Simulation summary

## ScTaSbP (space group P-6m2)
LAK results
electronic density of states near the Fermi level (within about 0.4 eV): 0.402 states/eV per atom

## Si6C5Ge (space group Cm), +3% shear deformation between [100] and [010]
PBE results
electronic density of states near the Fermi level (within about 0.4 eV): 0.086 states/eV per atom
energy difference ΔE with respect to the unstrained lattice: 3.324 meV per atom
τ: 2.914 GPa

## HfNb2TiO8 (space group Pmm2)
optB88-vdW results
remark: doubtful
electronic density of states near the Fermi level (within about 0.4 eV): 0.559 states/eV per atom
spin polarisation in the vicinity of the Fermi level: 20.91 %

## ordered Mo5Ge1.5Si1.5 (space group Fmm2), uniaxial strain ε = -2.4% along [100]
PBE+D2 results
electronic density of states near the Fermi level (within about 0.4 eV): 0.667 states/eV per atom

## WRu3O8 (space group P2/m)
optB86b-vdW results
remark: doubtful: the average over energy may be far from the value at the Fermi level itself, and can even change the other way
electronic density of states near the Fermi level (within about 0.4 eV): 0.648 states/eV per atom

## HfV2H4 (space group I41/a), -0.5% biaxial strain in the (001) plane
PBE results
electronic density of states near the Fermi level (within about 0.4 eV): 0.488 states/eV per atom
energy difference ΔE with respect to the unstrained lattice: 0.331 meV per atom
average in-plane stress (σ_xx + σ_yy)/2 (tensile > 0): -1.154 GPa

## VSSe (space group P3m1), under biaxial strain of +2% in the (0001) plane
vdW-DF-cx results
electronic density of states near the Fermi level (within about 0.4 eV): 0.506 states/eV per atom
spin polarisation in the vicinity of the Fermi level: -19.17 %
largest local magnetic moment (spin contribution): 0.876 μB

## HfW2N3 (space group P2/m)
PBEsol results
electronic density of states near the Fermi level (within about 0.4 eV): 0.525 states/eV per atom

## TiNbO4 (space group Pmn21)
vdW-DF results
remark: doubtful
electronic density of states near the Fermi level (within about 0.4 eV): 0.466 states/eV per atom

## Pt5B4 (space group P63/mmc)
PBEsol results
electronic density of states near the Fermi level (within about 0.4 eV): 0.357 states/eV per atom

## CoFe2O4 (space group Fd-3m)
WC results
electronic density of states near the Fermi level (within about 0.4 eV): 0.780 states/eV per atom
spin polarisation in the vicinity of the Fermi level: -90.84 %
largest local magnetic moment (spin contribution): 2.106 μB

## NbZr3O8 (space group R-3m), at 7.5 GPa
rSCAN results
remark: doubtful
electronic density of states near the Fermi level (within about 0.4 eV): 0.315 states/eV per atom

## NbTi3O8 (space group Pmm2), -2.4% biaxial strain in the (010) plane
PW91 results
remark: doubtful
electronic density of states near the Fermi level (within about 0.4 eV): 0.324 states/eV per atom

## LaPrZn6Si4 (space group P6/mmm), under biaxial strain of -2.4% in the (0001) plane
r2SCAN results
electronic density of states near the Fermi level (within about 0.4 eV): 0.559 states/eV per atom
spin polarisation in the vicinity of the Fermi level: 27.50 %
largest local magnetic moment (spin contribution): 2.264 μB

## CdCu5O6 (space group P3m1), lattice parameters set to MgCu5O6 values
PBE results
electronic density of states near the Fermi level (within about 0.4 eV): 0.962 states/eV per atom
spin polarisation in the vicinity of the Fermi level: -12.40 %

## Ti6AlSiC4 (space group P-6m2)
MS2 results
electronic density of states near the Fermi level (within about 0.4 eV): 0.287 states/eV per atom